Simulation summary

When NaSmTe2 (space group R-3m) is calculated with r²SCAN+rVV10, the electron density of states mass is 1.2 m_e, the effective density of conduction states at 300 K is 3.2e+19 per cm³, the distance to the next conduction band is 2.12 eV, the hole mass is 0.57 m_e, the hole density of states mass is 1.1 m_e and the effective density of valence states at 300 K is 2.9e+19 per cm³.
We ran r²SCAN on Sc4RhPd2Au (space group R-3m) and found that its field gradient Vzz (Rh) is 1.30 ×10²¹ V/m², its field gradient's asymmetry (Rh) is 0.00, its field gradient Vzz (Pd) is -0.45 ×10²¹ V/m², its field gradient's asymmetry (Pd) is 0.00, its quadrupole coupling size (Pd) is 7.15 MHz and its highest NQR line (Pd) is 2.14 MHz.